DFT (PBEsol) predicts that Li2Hg2Al (I4mm) has a formation energy of -0.26 eV per atom.

PET-MAD, harmonic (on a structure that the potential relaxed and DFT didn't) predicts that GaO(OH) (R3m) has a lowest optical phonon at Γ (negative if imaginary) by a learned potential of 292 cm⁻¹, a highest phonon at Γ without the LO shift by a learned potential of 2595 cm⁻¹, a lowest phonon among the waves that double the cell (negative if imaginary) by a learned potential of 38 cm⁻¹, a most imaginary phonon (negative, or 0 if there is none) by a learned potential of 0 cm⁻¹, a top of the phonon spectrum by a learned potential of 3081 cm⁻¹ and a mean phonon frequency by a learned potential of 686 cm⁻¹.